Calculated properties

## Pd3Sr on top of a-HfO2
r2SCAN results
remark: a learned potential made the glass; this method failed a lab check: effective work function on HfO₂
effective work function: 4.06 eV

## Re(0001) deposited on LaAlO3(11−20) (rhombohedral perovskite structure)
r2SCAN+rVV10 results
remark: this method failed a lab check: a work of adhesion's change between two substrates
work of separation: 1.48 J/m²
work of adhesion (at most twice the metal's surface energy): 1.48 J/m²
contact angle: 122 degrees

## In(101) deposited on ZrSiO4(101) (zircon structure)
r2SCAN+rVV10 results
remark: this method failed a lab check: a work of adhesion's change between two substrates
work of separation: 0.890 J/m²
work of adhesion (at most twice the metal's surface energy): 0.886 J/m²

## ZrNBr on GeH
r2SCAN+rVV10 results
binding energy: 8.64 meV/Å²
spacing: 2.70 Å
interface dipole: -0.0501 eV

## 1L PtSe2/Ti3C2Cl2 interface
r2SCAN+rVV10 results
unrelaxed work of separation: 0.244 J/m²
spacing: 3.42 Å
work function of the contact: 4.52 eV
change of vacuum level on adding the sheet: 0.153 eV

## monoclinic ZrSe3(001)/cubic NaCl(100) interface
r2SCAN+rVV10 with HSE06 band edges results
valence offset (film less substrate): 1.87 eV
conduction offset (film less substrate): -3.87 eV

## R-3m Th3N4(0001) on Pnma TlF3(101)
r2SCAN+rVV10 results
work of separation: 5.63 J/m²
shortest distance across: 2.11 Å
interface dipole: -2.36 eV

## orthorhombic Ir2Si(001)/rhombohedral Bi2Se3(0001)
r2SCAN+rVV10 results
remark: this method failed a lab check: work of separation
work of separation: 1.01 J/m²